First-principles data

We ran r2SCAN+rVV10 on a t-HfO₂ (101) slab in vacuum (P42/nmc, 5 cation layers) (indexed in a 3.6 × 3.6 × 5.2 Å basis, double-sided H₂O adsorption, 2 per side per 45 Å² cell) (remark: not checked against measurements; it may have no barrier to the lower form; only metastable) and found that its average bond length of 3-fold coordinated surface O is 2.10 Å, its average Bader charge of surface O_3c is -1.32 e, its average bond length of 4-fold coordinated surface O is 2.20 Å, its average Bader charge of surface O_4c is -1.35 e, its mean cation–OH bond distance for 1-fold coordinated OH at the surface is 2.04 Å and its average Bader charge of surface OH bonded to 1 cation is -0.65 e.
When CaPtSi [P213] (r2SCAN structure) is calculated with HSE06, the ρ₀λ product (constant mean free path approximation) is 37.7 ×10⁻¹⁶ Ω m².